Calculated properties

| Crystal | Space group | Case | Functional | Remark | Result |
|---|---|---|---|---|---|
| orthorhombic AlB₃N₄ | Pmm2 | pressurized to 2 GPa | GFN1-xTB (tight binding) | doubtful | orientationally averaged effective hole mass (harmonic average) 1.338 m0 |
| MoSeTe | P-6m2 | - | optB88-vdW | - | orientationally averaged effective hole mass (harmonic average) 1.049 m0; G_Hill 30.49 GPa; E_VRH 76.53 GPa; C11 148.8 GPa; C12 44.16 GPa |
| LiF | Fm-3m | -0.8% uniaxial strain along [001] | LDA | doubtful | orientationally averaged effective hole mass (harmonic average) 2.353 m0 |
| LuBiAl2O6 | P4/mmm | - | r²SCAN | doubtful | orientationally averaged effective hole mass (harmonic average) 1.051 m0 |
| Hf₂S₈SnTi | - | 2D sheet, uniaxially strained in-plane by +0.5%, normal to a shortest lattice vector | PBE | - | orientationally averaged effective hole mass (harmonic average) 0.333 m0 |
| monoclinic ordered MoSe₀.₂₅Te₁.₇₅ | Pm | - | rev-vdW-DF2 | doubtful | orientationally averaged effective hole mass (harmonic average) 2.039 m0 |
| triclinic H₆Li₂O₁₀SSe | P1 | - | PBEsol | doubtful | orientationally averaged effective hole mass (harmonic average) 4.207 m0 |
| rhombohedral ordered ScIn₀.₅Ga₀.₅O₃ | R3 | - | PBE | doubtful | orientationally averaged effective hole mass (harmonic average) 1.812 m0 |
| trigonal ordered MoS₁.₂₅Se₀.₇₅ | P3m1 | - | optB88-vdW | doubtful: the gap is so narrow that the bands may be inverted | orientationally averaged effective hole mass (harmonic average) 0.940 m0 |
| TiSi3O8 | C222 | - | GLLB-SC | doubtful | orientationally averaged effective hole mass (harmonic average) 2.550 m0 |
| YAlO3 | Cm | - | r²SCAN | doubtful | orientationally averaged effective hole mass (harmonic average) 1.018 m0 |
| tetragonal Al₂CaHfO₆ | P4/mmm | - | r²SCAN+rVV10 | - | orientationally averaged effective hole mass (harmonic average) 0.821 m0; G_Hill 152.1 GPa; E_VRH 372.0 GPa; C11 421.1 GPa; C12 133.7 GPa |
| orthorhombic O₁₀SbTa₃ | Pmm2 | [001] axis strained uniaxially by +2.4% | optB88-vdW | - | orientationally averaged effective hole mass (harmonic average) 2.264 m0 |
| tetragonal NbO₄Sc | P4̄m2 | - | PBEsol | - | orientationally averaged effective hole mass (harmonic average) 1.253 m0 |
| orthorhombic CdCsF₂I | Pmmm | +1% biaxial (001) strain at constant perpendicular cell length | PBE+D3(BJ) | - | orientationally averaged effective hole mass (harmonic average) 0.714 m0; ΔE vs. the undeformed cell 1.376 meV atom⁻¹; mean biaxial stress (tension positive) 0.792 GPa |
| orthorhombic Ge₂O₆Zr | Immm | - | r²SCAN | - | orientationally averaged effective hole mass (harmonic average) 1.579 m0 |
| Li6TeO6 | R-3 | +3.6% biaxial strain in the (0001) plane | LDA | doubtful | orientationally averaged effective hole mass (harmonic average) 6.212 m0 |
| monoclinic As₂MgO₇Zn | C2/m | C2 atomic arrangement with 67% mixed pairs | PBE+D4 | - | orientationally averaged effective hole mass (harmonic average) 2.676 m0 |
| rhombohedral ordered In₀.₅GaAl₀.₅O₃ | R3 | +2.4% biaxial (0001) strain at constant perpendicular cell length | PBE | doubtful | orientationally averaged effective hole mass (harmonic average) 1.724 m0 |
| orthorhombic ordered Sc₀.₄In₀.₂Ga₀.₄N | Immm | - | PBEsol | doubtful | orientationally averaged effective hole mass (harmonic average) 0.472 m0 |
| tetragonal N₃Sc₂Y | I4/mmm | - | r²SCAN | - | orientationally averaged effective hole mass (harmonic average) 0.364 m0 |
| tetragonal CaO₃Ti | - | uniaxial [110] strain of -3%, laterally clamped | PBE | - | orientationally averaged effective hole mass (harmonic average) 0.668 m0; ΔE vs. the undeformed cell 11.07 meV atom⁻¹; uniaxial stress (+ tensile, − compressive) -10.24 GPa |
| orthorhombic GeO | Cmc2₁ | - | GLLB-SC | - | orientationally averaged effective hole mass (harmonic average) 1.188 m0 |
| cubic O₆SnSr₂Zr | Fm3̄m | - | r²SCAN | doubtful | orientationally averaged effective hole mass (harmonic average) 1.224 m0 |
| rhombohedral ordered In₁.₅Ga₀.₅O₃ | R3 | - | PBE | doubtful | orientationally averaged effective hole mass (harmonic average) 1.732 m0 |
| InGa4AlN6 | P3m1 | - | PBEsol | - | orientationally averaged effective hole mass (harmonic average) 0.595 m0 |
| Ba2TiSnO6 | P4/mmm | -2.4% biaxial strain in the (100) plane, other dimensions held | PBE | doubtful | orientationally averaged effective hole mass (harmonic average) 1.178 m0 |
| MoWS4 | - | sheet, +4.5% uniaxial strain in its plane, at right angles to a shortest lattice vector, other dimensions held | GFN1-xTB (tight binding) | - | orientationally averaged effective hole mass (harmonic average) 0.976 m0; ΔE vs. the undeformed cell 17.10 meV atom⁻¹; uniaxial stress (tension positive) 3.816 N/m |
| orthorhombic HfMgO₆PbSr | Pmm2 | - | PBEsol | doubtful | orientationally averaged effective hole mass (harmonic average) 1.957 m0 |
| tetragonal LaLiO₆Ti₂ | I4̄2m | pressurized to 1.5 GPa | r²SCAN | doubtful | orientationally averaged effective hole mass (harmonic average) 2.272 m0 |
| MoSSe | P-6m2 | - | GLLB-SC | - | orientationally averaged effective hole mass (harmonic average) 0.801 m0 |
| tetragonal ordered Na₀.₅Li₀.₅H | P4/mmm | - | PBEsol | - | orientationally averaged effective hole mass (harmonic average) 0.673 m0; G_Hill 27.73 GPa; E_VRH 63.58 GPa; C11 67.30 GPa; C12 9.16 GPa |